hybrid DFT (HSE06) predicts that Al on B's site beside a vacancy of N in free-standing monolayer h-BN (remark: such values missed their lab check) has a transition level ε(0/+) measured from the VBM of 1.71 eV, an ε(+1/0) vs. vacuum of -4.86 eV, a transition level ε(−/0) measured from the VBM of 4.36 eV and an ε(0/-1) vs. vacuum of -2.21 eV. RPBE gives BH3 adsorbed on bare Rh(111) (coverage 1.01 per nm², intact) a shortest B_ads–Rh_surf bond distance of 2.12 Å. HSE06 on r²SCAN+rVV10 geometries predicts that a 1T-ZrSe2 bilayer in the AA (AbC AbC) configuration (stacking written from the bottom layer up, anion sites capitalized) (remark: not checked against measurements) has a VB edge position at Γ relative to E_vac on the upper side of -6.162 eV, a layer 1 character of the valence-band maximum (bottom layer = 1) of 50 %, a layer 2 character of the valence-band maximum (bottom layer = 1) of 50 %, a CBM energy at the M point referenced to the top-surface vacuum level of -5.047 eV, a fraction of the CBM probability density in layer 1 from the bottom of 50 % and a fraction of the CBM probability density in layer 2 from the bottom of 50 %. LAK predicts that MgGa2 in Pbam (r2SCAN-optimized geometry with lattice parameters c < a < b) has an areal ballistic conductance for transport normal to the (111) plane of 0.498 ×10¹⁵ S/m². r²SCAN+rVV10//rev-vdW-DF2 predicts that the surface reaction MoF5* + Si* → MoF4* + SiF* on the Si-terminated Mo3Si(110) surface (remark: this method puts whole depositions too far uphill; a bond is so stretched that an adsorbate may be little more than its pieces) has an energy change of the surface reaction, each species adsorbed on its own of -0.57 eV. rev-vdW-DF2 predicts that the cyclic surface species cyclo[CH(CH3)CH2CH2CH2CH2] on the mixed aluminum/scandium-terminated Al3Sc(111) face has a maximum C–C bond distance in the adsorbate of 1.55 Å. DFT (r2SCAN) gives an In atom (bonded to 5 O; 3.91 Å from the defect) at an O vacancy (charge 0; the missing O was bonded to 1 In, 1 Ga and 1 Zn; nearest metals Ga at 1.4 Å, Zn at 1.5 Å, In at 2.8 Å, Ga at 3.3 Å and Zn at 3.5 Å) in amorphous In-Ga-Zn-O (In:Ga:Zn = 1:1:4) (remark: not checked against measurements; a learned potential made the glass; with the core hole its sign may differ) an initial-state In 1s core-level binding energy shift relative to the In average in the defect-free film of -0.08 eV and a ΔE_B(In 1s, initial state) with respect to the same site in the defect-free cell of -0.15 eV. r²SCAN+rVV10 predicts that a top La atom (originally bonded to 9 F) carrying 2 py (py = pyridine) on (0001) LaF3 (surface area of 1.33 nm² per cell) (remark: a state may be metastable) has a Bader partial charge on the lanthanum atom of 2.38 e, a total Bader charge of the ligands of 0.12 e, a Δz(La), outward positive of 0.16 Å, a shortest bond length between the La atom and the surface of 2.38 Å and a number of bonds still linking the La atom to the surface of 8.